Calculated properties

| Crystal | Space group | Case | Method | Result |
|---|---|---|---|---|
| Na2AuGaF6 | C2/m | +1% biaxial strain in the (100) plane, other dimensions held | r²SCAN | energy relative to the unstrained cell 0.188 meV/atom; mean in-plane stress, positive in tension 0.767 GPa |
| TaS2H | R3m | - | HSE06+D3(BJ) | volume 14 Å³/atom |